Relaxed structures from a DFT study of these cases:
- bulk polar (Pca21) HfO2; stress-free
- bulk rock-salt TiN; stress-free
- a shorted capacitor of polar (Pca21) HfO2 (001) between Ti-ended TiN(111) electrodes; 8 cation planes thick, rock-salt TiN strained to fit the film, abrupt single-domain model

They can include metastable forms, forms that only their symmetry keeps from distorting, and reference structures, such as a clean host or a free molecule. Many lattices were held, and may come from another functional. Learned potentials proposed many of the starting structures, and made any amorphous part.

A periodic stack of film and electrode (48 Hf, 30 N, 99 O and 40 Ti atoms), relaxed in r2SCAN+rVV10 with its third lattice vector free:
217
Lattice="5.2214 0 0 0 15.0354 0 -1.3301 3.4615 30.0112" pbc="T T T"
Hf 0.013 5.128 0.048
Hf 2.614 7.794 0.011
O 3.481 1.113 0.677
O 3.501 11.098 0.701
O 0.881 11.746 0.672
O 0.85 1.773 0.811
O 3.51 6.163 0.771
O 0.904 6.73 0.795
O 4.121 13.745 1.041
O 1.497 14.182 1.033
O 4.122 3.759 1.129
O 1.512 9.151 1.112
O 1.539 4.113 1.205
O 4.139 8.753 1.222
Hf 0.26 12.788 2.384
Hf 2.861 15.155 2.394
Hf 0.271 2.784 2.491
Hf 2.886 5.12 2.475
Hf 0.278 7.78 2.494
Hf 2.9 10.125 2.462
O 2.007 11.812 3.138
O 4.596 1.096 3.161
O 2.006 1.776 3.211
O 4.636 6.106 3.225
O 2.032 6.804 3.226
O 4.621 11.127 3.184
O 3.907 13.777 3.626
O 1.294 14.159 3.627
O 3.923 3.756 3.716
O 1.322 4.155 3.736
O 3.935 8.766 3.739
O 1.326 9.165 3.702
Hf 2.543 12.805 4.923
Hf -0.073 15.143 4.928
Hf 2.534 2.78 4.99
Hf -0.066 5.112 5.007
Hf 2.55 7.793 5.003
Hf -0.07 10.128 4.982
O 3.403 1.081 5.654
O 0.778 1.807 5.67
O 3.415 6.11 5.73
O 0.802 6.807 5.72
O 3.402 11.111 5.676
O 0.801 11.822 5.654
O 1.487 9.162 6.245
O 4.102 13.766 6.17
O 1.493 14.174 6.175
O 4.095 3.748 6.254
O 1.486 4.155 6.258
O 4.105 8.763 6.26
Hf 0.264 12.81 7.45
Hf 0.278 2.781 7.504
Hf 2.886 5.106 7.521
Hf 0.273 7.79 7.516
Hf 2.886 10.125 7.496
Hf 2.878 15.145 7.453
O 4.644 1.066 8.132
O 2.04 1.824 8.159
O 2.016 6.801 8.248
O 4.632 11.107 8.197
O 2.013 11.82 8.164
O 4.624 6.108 8.251
O 3.932 13.764 8.688
O 1.318 14.173 8.701
O 3.942 3.747 8.784
O 1.332 4.16 8.78
O 3.932 8.758 8.785
O 1.327 9.154 8.775
Hf 2.521 2.786 10.028
Hf -0.068 5.093 10.046
Hf 2.546 7.786 10.043
Hf -0.075 10.113 10.016
Hf 2.544 12.811 9.956
Hf -0.077 15.155 9.964
O 0.737 1.856 10.623
O 3.349 16.072 10.576
O 3.401 11.111 10.731
O 0.803 11.806 10.681
O 3.436 6.12 10.806
O 0.809 6.788 10.792
O 4.083 13.755 11.186
O 1.476 14.166 11.203
O 4.086 3.747 11.314
O 1.471 4.172 11.316
O 4.108 8.757 11.322
O 1.49 9.149 11.3
Hf 0.254 12.818 12.444
Hf 2.876 15.161 12.447
Hf 2.882 10.131 12.535
Hf 0.286 2.76 12.563
Hf 2.893 5.084 12.573
Hf 0.287 7.777 12.572
O 2.1 1.897 13.015
O -0.532 16.013 12.957
O 1.952 11.78 13.248
O 2.034 6.806 13.325
O 4.619 11.131 13.266
O 4.591 6.159 13.463
O 3.93 13.733 13.675
O 1.319 14.158 13.696
O 3.972 3.732 13.833
O 1.357 9.155 13.827
O 1.38 4.217 13.858
O 3.979 8.777 13.852
Hf 2.539 12.886 14.947
Hf -0.122 15.124 14.934
Hf 2.464 2.701 15.054
Hf -0.105 4.946 15.134
Hf 2.597 7.824 15.06
Hf -0.129 10.179 15.077
O 0.526 1.974 15.212
O 3.235 15.932 15.288
O 3.393 11.181 15.705
O 1.232 6.489 16.006
O 0.935 11.65 16.119
O 3.858 6.38 16.204
O 1.325 9.007 16.236
O 4.032 13.673 16.162
O 1.498 14.204 16.177
O 3.863 3.764 16.359
O 1.264 3.975 16.426
O 3.964 8.933 16.44
Hf 2.583 5.184 17.328
Hf 2.344 10.461 17.338
Hf 3.023 15.307 17.35
Hf 0.305 2.251 17.353
Hf 0.132 7.693 17.446
Hf 0.289 13.356 17.569
O 1.215 6.204 18.665
O 1.183 9.103 18.723
O 1.339 11.945 18.691
O 3.873 16.73 18.723
O 3.875 7.598 18.838
O 3.749 10.647 18.805
O 3.819 13.688 18.78
O 1.164 3.245 18.928
O 3.726 4.708 18.91
Ti 2.113 13.674 20.036
Ti -0.464 15.189 20.04
Ti -0.597 3.159 20.113
Ti 2.123 7.629 20.107
Ti -0.562 9.193 20.114
Ti -0.586 12.129 20.114
Ti 2.116 16.722 20.055
Ti 2.033 4.624 20.191
Ti -0.574 6.13 20.152
Ti 2.068 10.661 20.181
N 0.35 7.653 21.196
N 2.943 9.149 21.232
N 0.326 10.665 21.234
N 2.938 12.178 21.23
N 0.349 13.663 21.191
N 2.976 15.185 21.164
N 0.356 16.686 21.191
N 2.924 3.135 21.257
N 0.301 4.644 21.272
N 2.933 6.142 21.26
Ti 1.196 3.122 22.412
Ti 3.803 4.645 22.439
Ti 1.211 6.162 22.444
Ti 3.814 7.651 22.397
Ti 1.203 9.155 22.398
Ti 3.835 10.655 22.417
Ti 1.202 12.178 22.395
Ti 3.821 13.693 22.387
Ti 1.206 15.176 22.388
Ti 3.818 16.662 22.411
N -0.529 9.165 23.643
N 2.083 10.683 23.648
N -0.528 12.194 23.642
N -0.525 15.174 23.65
N -0.542 3.128 23.669
N 2.059 4.631 23.677
N -0.55 6.142 23.666
N 2.067 7.651 23.66
N 2.08 13.686 23.65
N 2.084 16.665 23.659
Ti 2.938 3.146 24.917
Ti 0.34 4.633 24.913
Ti 2.939 6.143 24.904
Ti 0.296 7.654 24.881
Ti 2.94 9.151 24.867
Ti 0.335 10.689 24.887
Ti 2.965 12.188 24.887
Ti 0.345 13.685 24.91
Ti 2.96 15.177 24.91
Ti 0.336 16.678 24.917
N 1.229 9.172 26.035
N 3.843 10.67 26.044
N 1.23 3.116 26.118
N 3.791 4.637 26.103
N 1.158 6.141 26.108
N 3.789 7.661 26.06
N 1.202 12.188 26.108
N 3.818 13.686 26.105
N 1.198 15.17 26.115
N 3.854 16.683 26.142
Ti -0.508 9.176 27.124
Ti 2.129 10.68 27.138
Ti -0.486 3.189 27.219
Ti -0.657 6.152 27.225
Ti 2.068 7.653 27.16
Ti -0.578 12.175 27.248
Ti 2.118 16.645 27.207
Ti 2.011 4.62 27.251
Ti 2.099 13.686 27.265
Ti -0.52 15.174 27.26
O 3.015 9.142 28.329
O 0.407 10.59 28.322
O 0.3 4.761 28.494
O 2.762 6.233 28.506
O 0.157 7.641 28.588
O 2.778 12.1 28.612
Hf 1.158 6.158 29.916
Hf 3.833 13.598 29.949
Hf 1.244 16.171 29.949
Hf 3.86 3.617 29.959

A periodic stack of film and electrode (48 Hf, 30 N, 99 O and 40 Ti atoms), relaxed in r2SCAN+rVV10 with its third lattice vector free:
217
Lattice="5.2214 0 0 0 15.0354 0 -1.8081 2.226 30.0907" pbc="T T T"
Hf 2.528 2.577 0.026
Hf 2.541 7.509 -0.001
Hf 5.114 10.036 0.006
Hf 5.178 14.993 0.019
O 0.814 6.569 0.713
O 3.4 10.976 0.712
O 0.794 11.67 0.699
O 3.439 0.998 0.784
O 0.822 1.549 0.801
O 3.391 5.914 0.838
O 1.434 3.954 1.119
O 4.05 8.536 1.099
O 1.444 9.001 1.06
O 4.072 13.624 1.086
O 4.075 3.59 1.213
O 1.48 13.991 1.205
Hf 2.807 9.959 2.442
Hf 0.201 2.597 2.504
Hf 2.807 4.899 2.523
Hf 0.189 7.567 2.454
Hf 0.213 12.639 2.467
Hf 2.821 14.976 2.492
O 4.562 10.923 3.139
O 4.579 0.901 3.213
O 1.963 1.622 3.221
O 4.545 5.918 3.234
O 1.934 6.612 3.18
O 1.938 11.629 3.177
O 1.245 3.966 3.731
O 3.846 8.576 3.671
O 1.235 8.964 3.657
O 3.865 13.576 3.687
O 1.256 13.992 3.727
O 3.867 3.547 3.759
Hf 2.467 2.591 5.033
Hf -0.148 4.924 5.03
Hf 2.472 7.601 4.973
Hf -0.138 9.937 4.958
Hf 2.469 12.619 4.989
Hf -0.133 14.952 5.01
O 3.331 10.906 5.646
O 3.326 0.885 5.689
O 0.715 1.62 5.711
O 3.322 5.901 5.7
O 0.722 6.63 5.681
O 0.714 11.643 5.657
O 4.032 8.562 6.212
O 1.417 8.979 6.207
O 4.022 13.572 6.23
O 1.416 13.988 6.243
O 4.018 3.55 6.282
O 1.407 3.971 6.273
Hf 0.209 2.602 7.546
Hf 2.818 4.922 7.541
Hf 0.201 7.601 7.5
Hf 2.815 9.93 7.482
Hf 0.203 12.615 7.497
Hf 2.81 14.953 7.517
O 4.576 0.882 8.182
O 1.965 1.631 8.21
O 4.573 5.893 8.204
O 1.961 6.637 8.182
O 4.57 10.901 8.159
O 1.967 11.648 8.152
O 3.869 8.56 8.739
O 1.262 8.981 8.739
O 3.875 13.574 8.748
O 1.261 13.989 8.749
O 3.88 3.551 8.805
O 1.27 3.974 8.806
Hf 2.467 7.605 10.016
Hf -0.147 9.929 10.001
Hf 2.47 12.614 10.001
Hf -0.137 14.951 10.017
Hf 2.466 2.612 10.071
Hf -0.149 4.915 10.069
O 0.698 11.654 10.644
O 3.316 0.872 10.671
O 0.704 1.63 10.72
O 3.313 5.895 10.728
O 0.703 6.65 10.67
O 3.313 10.896 10.664
O 4.013 3.544 11.332
O 1.403 3.982 11.338
O 4.007 8.562 11.256
O 1.401 8.983 11.267
O 4.016 13.572 11.26
O 1.403 13.985 11.252
Hf 0.189 7.604 12.508
Hf 2.817 9.935 12.521
Hf 0.2 12.594 12.498
Hf 2.803 14.943 12.5
Hf 0.225 2.59 12.59
Hf 2.833 4.939 12.606
O -0.632 10.873 13.141
O 1.971 11.663 13.128
O 2.015 1.644 13.183
O -0.592 5.866 13.192
O 1.941 6.669 13.202
O -0.659 15.886 13.199
O 3.871 8.542 13.783
O 1.238 8.987 13.803
O 3.854 13.549 13.781
O 1.262 13.977 13.766
O 3.932 3.516 13.851
O 1.314 3.992 13.873
Hf 2.407 7.705 15.042
Hf 2.43 12.574 15.028
Hf -0.185 14.837 15.008
Hf 2.471 2.607 15.097
Hf -0.17 4.9 15.119
Hf -0.201 9.931 15.063
O 0.803 1.501 15.518
O 3.329 5.946 15.464
O 3.246 10.84 15.568
O 0.668 11.656 15.634
O 0.946 6.412 16.035
O 3.582 16.118 15.979
O 3.907 8.527 16.326
O 3.895 13.583 16.342
O 1.319 13.992 16.31
O 3.853 3.671 16.377
O 1.233 3.788 16.41
O 1.245 8.961 16.385
Hf -0.093 2.256 17.272
Hf 2.461 5.23 17.295
Hf 0.181 12.628 17.549
Hf 2.788 9.826 17.647
Hf 2.691 14.845 17.645
Hf 0.049 7.636 17.673
O -1.009 5.967 17.926
O 1.551 1.397 18.096
O 4.088 11.276 18.108
O 1.499 11.297 18.422
O -1.092 16.128 18.611
O 2.917 4.009 18.892
Ti -1.197 5.707 19.918
Ti 3.953 2.655 20.102
Ti 1.391 4.133 20.135
Ti 1.343 10.17 20.128
Ti 3.937 11.69 20.057
Ti 1.397 13.166 20.107
Ti 1.323 16.134 20.076
Ti 1.389 7.193 20.163
Ti 3.954 8.661 20.173
Ti 4.003 14.662 20.16
N 2.213 2.62 21.208
N -0.405 4.161 21.197
N 2.253 5.643 21.214
N -0.393 10.181 21.213
N 2.245 11.651 21.244
N -0.36 7.15 21.272
N 2.224 8.69 21.276
N -0.369 13.153 21.261
N 2.241 14.684 21.272
N -0.357 16.193 21.256
Ti 0.517 2.628 22.436
Ti 3.102 4.159 22.407
Ti 0.466 5.668 22.427
Ti 3.115 7.145 22.422
Ti 0.491 11.677 22.431
Ti 3.098 13.174 22.445
Ti 0.494 14.669 22.438
Ti 3.103 16.199 22.441
Ti 0.49 8.667 22.462
Ti 3.108 10.17 22.453
N -1.238 2.641 23.664
N 1.371 4.153 23.658
N -1.248 5.652 23.657
N 1.358 7.152 23.674
N -1.258 8.658 23.684
N 1.35 10.172 23.685
N -1.251 11.685 23.681
N 1.359 13.175 23.692
N -1.241 14.671 23.685
N 1.367 16.171 23.681
Ti 2.245 2.656 24.92
Ti -0.368 4.154 24.901
Ti 2.246 5.654 24.906
Ti -0.401 7.153 24.932
Ti 2.233 8.652 24.921
Ti -0.389 10.181 24.922
Ti 2.223 11.671 24.936
Ti 2.237 14.677 24.942
Ti -0.363 16.157 24.932
Ti -0.375 13.184 24.952
N 0.542 2.658 26.086
N 3.147 4.142 26.073
N 0.479 5.654 26.105
N 3.067 7.152 26.129
N 0.471 8.663 26.118
N 3.109 10.16 26.073
N 0.486 11.681 26.137
N 3.124 16.175 26.114
N 3.095 13.172 26.151
N 0.471 14.684 26.155
Ti -1.178 2.651 27.172
Ti 1.422 4.168 27.176
Ti -1.272 5.645 27.224
Ti 1.31 7.151 27.245
Ti -1.297 8.684 27.219
Ti 1.409 10.183 27.185
Ti -1.274 11.621 27.222
Ti 1.392 16.188 27.221
Ti 1.349 13.199 27.269
Ti -1.303 14.667 27.316
O 2.354 2.652 28.403
O -0.254 4.187 28.42
O -0.341 10.131 28.425
O -0.526 7.135 28.522
O 2.191 11.575 28.509
O 2.203 8.661 28.562
O 2.178 14.736 28.553
O 2.132 5.718 28.673
O -0.46 16.232 28.661
Hf 3.207 7.225 29.999
Hf 0.655 14.822 29.99
